[DFT (r2SCAN)] Ag1 Al1 S4 Zn2 [I-42m, tetragonal], Au at the Zn position (AuZn), 1-in-8 replacement: cell parameter a = 5.593 angstrom, unit-cell parameter c = 10.52 angstrom, average distance from the dopant site to its 4 nearest neighbors = 2.463 angstrom, volumetric strain based on volume per atom = 0.944 %
[MACE-MPA-0 (machine-learned potential)] Ba3CaIr2O9 [P-3m1], neutral N interstitial, 30-atom cell, from the pure elements: formation enthalpy = 2.46 eV
[hybrid DFT (HSE06)] Mn3 Rh1 Te8, neutral Rh-on-Mn antisite (RhMn) in a sheet, supercell of 36 atoms: electron work function = 4.88 eV
[hybrid DFT (HSE06)] Pd4 Si3 Sr2 Zn1 [P-4m2, tetragonal], Ga at the Si position (GaSi) (5-fold site), x_Ga = 16.7%: electronic DOS in a window of about ±0.4 eV centered on the Fermi energy = 0.384 states/eV per atom